Simulation summary

When ThZr3Pt4 [Pmc21] is calculated with r²SCAN, the bulk modulus is 161 GPa.
When Co2HfGe [Fm-3m] is calculated with r²SCAN, the density is 11.36 g/cm³, the cohesive energy is 5.36 eV/atom and the states at Fermi level is 0.17 per eV per atom.
When Mg3NbO5 [P1] (ISPIN = 1) is calculated with r²SCAN, the formation energy is -2.9 eV/atom.
When BaSn2 [P-3m1] is calculated with r²SCAN, the magnetic moment is 0.0 μB/atom.
We ran r²SCAN on Fe3IrPd2 [P4/mmm] and found that its density is 11.62 g/cm³, its energy above competing phases is 43 meV/atom, its cohesive energy is 5.00 eV/atom and its states at Fermi level is 0.65 per eV per atom.
We ran r²SCAN on CsMn2SbBr2 [Cmm2] and found that its density is 4.73 g/cm³, its energy above competing phases is 77 meV/atom, its cohesive energy is 3.08 eV/atom and its states at Fermi level is 0.17 per eV per atom.
When Al2GeO5 [Pmmn] is calculated with HSE06, the theoretical band gap is 5.4 eV.
When InCr2BS6 [Pnma] is calculated with PET-OMat, harmonic, on a structure that the potential relaxed and DFT didn't, the lowest optical phonon at Γ (negative if imaginary) by a learned potential is 64 cm⁻¹, the highest phonon at Γ without the LO shift by a learned potential is 678 cm⁻¹, the lowest phonon among the waves that double the cell (negative if imaginary) by a learned potential is 38 cm⁻¹, the most imaginary phonon (negative, or 0 if there is none) by a learned potential is 0 cm⁻¹, the top of the phonon spectrum by a learned potential is 685 cm⁻¹ and the mean phonon frequency by a learned potential is 268 cm⁻¹.